First-principles data

According to DFT-r2SCAN, Cs2Pt(CN)4 in Imma, #74 has a NN C–N separation of 1.16 Å, a NN Pt–C separation of 1.98 Å and a NN Cs–N separation of 3.17 Å.